First-principles data

Crystal & Space group & Theory & Result \\
\hline
YMg11Ni & C2/m, No. 12 & DFT-r2SCAN & mean Y Bader volume 22.2 Å³; mean Mg Bader volume 13.9 Å³; mean Ni Bader volume 70.9 Å³ \\
Zr4CS5 & C2/m, No. 12 & DFT-r2SCAN & elastic modulus c11 185 GPa; elastic modulus c12 33.6 GPa; elastic modulus c13 27.8 GPa; elastic modulus c22 205 GPa; elastic modulus c23 47.5 GPa; elastic modulus c33 138 GPa \\
Na2CdThS4 & P2/m, No. 10 & DFT-r2SCAN & minimum cadmium–sulfur bond distance d_min 2.75 Å; minimum thorium–sulfur bond distance d_min 2.77 Å; minimum sodium–sulfur bond distance d_min 2.85 Å \\
Nb3Mo3Si2 & R32, No. 155 & DFT-r2SCAN & 4d-projected electron count per Nb site in the occupied bands 4.3; EF-referenced center of mass of the occupied Nb 4d partial DOS -2.47 eV; 4d-projected electron count per Mo site in the occupied bands 5.3; EF-referenced center of mass of the occupied Mo 4d partial DOS -2.44 eV; 3p-projected electron count per Si site in the occupied bands 2.8; EF-referenced center of mass of the occupied Si 3p partial DOS -3.77 eV \\
La4NiRu2 & Fdd2, No. 43 & DFT-r2SCAN & minimum lanthanum–ruthenium bond distance d_min 2.55 Å; minimum lanthanum–nickel bond distance d_min 2.86 Å \\
La2Zn3Ga & Fmmm, No. 69 & DFT-r2SCAN & computed energy band gap 0.0 eV \\
Sn3SeS3 & Cmcm, No. 63 & r²SCAN+rVV10 & Fermi-level DOS including spin-orbit effects 0.38 per eV per atom \\
Tl3ScPu2S6 & C2/m, No. 12 & r²SCAN+rVV10 & mean Tl Bader volume 29.4 Å³; mean Sc Bader volume 10.5 Å³; mean Pu Bader volume 20.3 Å³; mean S Bader volume 27.9 Å³ \\
HfTa2Fe9 & R-3m, No. 166 & DFT-r2SCAN & μ_0M_s 1.34 T; Fermi-level spin polarization -9 % \\
YBiCl6 & C2, No. 5 & r²SCAN+rVV10 & me* 6.40 m₀ \\
La2HfPd9 & P4/mmm, No. 123 & DFT-r2SCAN & 4d-projected electron count per Pd site in the occupied bands 9.3; EF-referenced center of mass of the occupied Pd 4d partial DOS -3.00 eV \\
TlAlS2 & C2/c, No. 15 & r²SCAN+rVV10 & electron m* at 13° relative to the a–b plane normal 0.43 m₀; electron effective mass perpendicular to that direction 0.45 m₀ \\
Ni8PdP2 & P-1, No. 2 & DFT-r2SCAN & mean Ni Bader volume 10.4 Å³; mean Pd Bader volume 15.5 Å³; mean P Bader volume 12.1 Å³ \\
FeIrTe4 & P21/c, No. 14 & DFT-r2SCAN & Fermi-level DOS including spin-orbit effects 0.15 per eV per atom \\
chi-phase Hf5Re24 & - & DFT-r2SCAN & mean Hf Bader volume 12.2 Å³; mean Re Bader volume 16.6 Å³ \\
C14 YMg2 & P63/mmc, No. 194 & DFT-r2SCAN & computed energy band gap 0.0 eV \\